Computed values

Within r2SCAN, BaMnS6Si2 (C2/c) is found to have a r.m.s. amplitude of vibration of silicon parallel to the a axis at 298 K of 0.085 Å, an rms vibrational amplitude of Si in the b direction at 298 K of 0.097 Å, a u_rms of Si along c at 298 K of 0.089 Å, a r.m.s. amplitude of vibration of sulfur parallel to the a axis at 298 K of 0.107 Å, an rms vibrational amplitude of S in the b direction at 298 K of 0.109 Å and a u_rms of S along c at 298 K of 0.105 Å.

Within r2SCAN, Ga2NiSm (Cmmm) is found to have a r.m.s. amplitude of vibration of gallium parallel to the a axis at 298 K of 0.082 Å, an rms vibrational amplitude of Ga in the b direction at 298 K of 0.078 Å and a u_rms of Ga along c at 298 K of 0.103 Å.

Au3Rb3Sb2 (R-3m) was studied in r2SCAN+rVV10, where its u_rms of Rb along c at 298 K equals 0.189 Å, its root-mean-square displacement of rubidium perpendicular to the c axis at 298 K equals 0.173 Å, its u_rms of Au along c at 298 K equals 0.187 Å, its root-mean-square displacement of gold perpendicular to the c axis at 298 K equals 0.193 Å, its u_rms of Sb along c at 298 K equals 0.129 Å and its root-mean-square displacement of antimony perpendicular to the c axis at 298 K equals 0.155 Å.

InTa7O19 (P-6c2) was studied in r2SCAN, where its u_rms of In along c at 298 K equals 0.106 Å, its root-mean-square displacement of indium perpendicular to the c axis at 298 K equals 0.084 Å, its u_rms of Ta along c at 298 K equals 0.062 Å, its root-mean-square displacement of tantalum perpendicular to the c axis at 298 K equals 0.064 Å, its u_rms of O along c at 298 K equals 0.092 Å and its root-mean-square displacement of oxygen perpendicular to the c axis at 298 K equals 0.085 Å.

Within r2SCAN, wurtzite-stannite Cu2MnS4Si is found to have a r.m.s. amplitude of vibration of copper parallel to the a axis at 298 K of 0.124 Å, an rms vibrational amplitude of Cu in the b direction at 298 K of 0.126 Å, a u_rms of Cu along c at 298 K of 0.116 Å, a r.m.s. amplitude of vibration of manganese parallel to the a axis at 298 K of 0.110 Å, an rms vibrational amplitude of Mn in the b direction at 298 K of 0.119 Å and a u_rms of Mn along c at 298 K of 0.112 Å.

Within r2SCAN+U, MnVF4 (Cmmm) is found to have a r.m.s. amplitude of vibration of fluorine parallel to the a axis at 298 K of 0.123 Å, an rms vibrational amplitude of F in the b direction at 298 K of 0.121 Å and a u_rms of F along c at 298 K of 0.096 Å.

LaAu (Cmcm) was studied in r2SCAN, where its r.m.s. amplitude of vibration of lanthanum parallel to the a axis at 298 K equals 0.104 Å, its rms vibrational amplitude of La in the b direction at 298 K equals 0.103 Å, its u_rms of La along c at 298 K equals 0.103 Å, its r.m.s. amplitude of vibration of gold parallel to the a axis at 298 K equals 0.116 Å, its rms vibrational amplitude of Au in the b direction at 298 K equals 0.114 Å and its u_rms of Au along c at 298 K equals 0.102 Å.

PbPd2Tb2 (P4/mbm) was studied in r2SCAN, where its u_rms of Tb along c at 298 K equals 0.086 Å, its root-mean-square displacement of terbium perpendicular to the c axis at 298 K equals 0.102 Å, its u_rms of Pd along c at 298 K equals 0.115 Å, its root-mean-square displacement of palladium perpendicular to the c axis at 298 K equals 0.098 Å, its u_rms of Pb along c at 298 K equals 0.117 Å and its root-mean-square displacement of lead perpendicular to the c axis at 298 K equals 0.093 Å.